First-principles data

We ran r²SCAN+rVV10 on a free-standing (101) film of 8 cation layers cut from polar orthorhombic (Pca21) HfO2 (polar axis c, at -3% biaxial strain, with 1 × (OH⁻ added on the positive face and H⁺ added on the negative face) per 34 Å² cell) (remark: not checked against measurements) and found that its relaxation of the metal-layer spacing d_7,8 compared with the bulk crystal (first layer on the positive side of the polarization) is -9.1 %. When a slab model of the orthorhombic Pca21 ZrO2 (110) surface (free-standing, 8 cation layers) (polar axis c, with 3 × (O replaced by NH) on each face per 37 Å² cell) is calculated with r²SCAN+rVV10 (remark: not checked against measurements; sensitive to the arrangement of H), the Δd_7,8/d_bulk (cation layers counted from the higher-vacuum-level face) is -2.8 %. When an unsupported 12-cation-layer Hf0.5Zr0.5O2 (110) slab cleaved from the monoclinic P21/c phase (Hf and Zr in alternate planes, bare) is calculated with r²SCAN+rVV10 (remark: this method missed its lab check), the Δd_7,8/d_bulk (cation layers counted from the higher-vacuum-level face) is -1.1 %, the Δd_8,9/d_bulk (cation layers counted from the higher-vacuum-level face) is 1.6 %, the Δd_9,10/d_bulk (cation layers counted from the higher-vacuum-level face) is -4.3 %, the Δd_10,11/d_bulk (cation layers counted from the higher-vacuum-level face) is 6.9 % and the Δd_11,12/d_bulk (cation layers counted from the higher-vacuum-level face) is -15.9 %.